DFT results

HfWTi3C5 [No. 160] | r²SCAN | volume per atom 10.7 Å3/atom
Ga8Se5S3 [No. 156] | HSE06+D3 | unit-cell edge length a 3.696 Å | length of lattice vector c 32.42 Å | density ρ 4.541 g cm⁻³ | mean NN distance 2.410 Å | shortest Ga–neighbor distance in the first coordination shell 2.361 Å | largest Ga–ligand distance in the first coordination shell 2.457 Å
Ag2Zn2AlGaTe6 [No. 1] | r²SCAN+D4 (remark: doubtful) | orientationally averaged effective hole mass (harmonic average) 0.624 m_0
EuCd [No. 62] | r²SCAN | total magnetic moment per atom 3.84 μ_B/atom
Ga2Al4As5P [No. 156] | GFN1-xTB (tight binding) | volume per atom 22.2 Å3/atom
Sn7S2Se2Te3 [No. 166], biaxially strained by -2.4% in the (0001) plane | SG4 | total energy per atom referenced to zero strain 6.448 meV per atom | average in-plane stress (σxx + σyy)/2 (tensile > 0) -1.562 GPa
TiCo3Al2 [No. 123] | MACE-MPA-0 (machine-learned potential) | volume per atom 12.2 Å3/atom
Mg3GaN3 [No. 194] | r²SCAN | elastic-constant Debye temperature TD 435.7 K
TaNbPd6 [No. 187], biaxially strained by +2% in the (11-20) plane | r²SCAN | calculated band gap Eg 0.00 eV
HfNb3Pt8 [Immm] | SevenNet-l3i5 (machine-learned potential) | polycrystalline shear modulus in the Voigt-Reuss-Hill approximation 46.22 GPa | isotropic Young's modulus in the Voigt–Reuss–Hill (VRH) scheme 129.7 GPa | Hill-averaged Poisson ratio 0.403 | vL (polycrystal) 4.138 km s⁻¹ | aggregate shear-wave velocity VS 1.668 km s⁻¹ | elastic-constant Debye temperature TD 219.5 K
Ir7Pt [Fmm2], +1.5% uniaxial strain along [001] | PBEsol | near-Fermi-level density of states (DOS, window half-width ≈ 0.2 eV) 1.278 states/eV per atom | total energy per atom referenced to zero strain 4.747 meV per atom | uniaxial stress (+ tensile, − compressive) 6.849 GPa
Hf3Pt [No. 223] | PBEsol | near-Fermi-level density of states (DOS, window half-width ≈ 0.2 eV) 1.102 states/eV per atom
Ta2WMo5 [No. 139] | HSE06 | near-Fermi-level density of states (DOS, window half-width ≈ 0.2 eV) 0.372 states/eV per atom
Y4PdAu2Zn [No. 166], +2% uniaxial strain parallel to [11-20] | HSE06 | calculated band gap Eg 0.00 eV
Co5AgAl6 [Cmmm] | LDA | near-Fermi-level density of states (DOS, window half-width ≈ 0.4 eV) 0.582 states/eV per atom | electron spin polarization in an energy window around EF 7.38 % | maximum local spin moment 0.364 Bohr magnetons
FeMn3Ni3 [P1] | PBEsol | density ρ 8.880 g cm⁻³ | mean NN distance 2.422 Å | unit-cell edge length a 2.455 Å | unit cell dimension b 4.254 Å | length of lattice vector c 7.443 Å | average Ni-site bond length (12 nearest neighbors) 2.469 Å